Simulation summary

Within r²SCAN, Cu_{Si} in 3C-carborundum (#216) (N↑ − N↓ equivalent to 3 μB at q = 0 and 2 μB at q = -1) (remark: the spin is unsure; from an extrapolated curve; such barriers missed their lab check, and real ones can be far lower) is found to have a classical activation energy for electron capture at charge 0, from the CC diagram of 0.16 eV.
Within LDA, rutile TiO2 with 1 Dy for Ti and 1 Ta for Ti in 16 formula units (lowest arrangement found, stress-free, space group Cm, the ideal rutile cell's axes a ≤ b) (remark: the same calculation in PBEsol on the r2SCAN+rVV10 structure missed its lab check; the rutile cell can't hold a distortion that may lower it) is found to have a high-frequency dielectric constant along a of 7.06, a high-frequency dielectric constant along b of 7.06 and a c-axis electronic dielectric constant of 8.29.
The band of the bend of OH bonded to Si (mixed with the Si-O stretch of OH bonded to Si; motion of the slab's own bonds; 4 modes per cell) on Si(100)-(2×1) surface made up of H–Si–Si–OH dimers with all OH groups on one side of the row (A_cell = 1.2 nm²) was studied in rev-vdW-DF2, where its intensity-weighted mean harmonic frequency equals 897 cm-1.
Within ωB97M-V//r2SCAN+rVV10, the reaction Mn(PF3)* + 2 Cl* → Mn vacancy + MnCl2(PF3)(g) at a top Mn atom (originally bonded to 5 Cl) on MnCl2(10-14) (1.58 nm² cell) (remark: not checked against measurements) is found to have a desorption energy of the volatile etch product of 3.22 eV.